First-principles data

Formula	System	Theory	Remark	Ferroelectric modulation of the electron barrier height (polarisation away from minus towards the electrode) [eV]
short-circuited W(110)/Pca2_1-Hf0.5Zr0.5O2(001)/W(110) heterostructure	8 cation planes thick, ordered alloy, bcc W strained to fit the film, abrupt single-domain model, polarization counted from cubic fluorite, with Ta in place of the metal of the electrode's first plane at its top interface, at the bottom electrode	RPBE on r2SCAN+rVV10 geometries	the same calculation in r2SCAN+rVV10 missed its lab check; includes any change in the interface's bonding	-0.48
short-circuited Mo(110)/Pca2_1-ZrO2(001)/Mo(110) heterostructure	8 cation planes thick, bcc Mo strained to fit the film, abrupt single-domain model, polarization counted from cubic fluorite, with 1/2 F added for each outermost cation at its top interface, at the top electrode	LDA on r2SCAN+rVV10 geometries	the same calculation in r2SCAN+rVV10 missed its lab check; includes any change in the interface's bonding	-0.10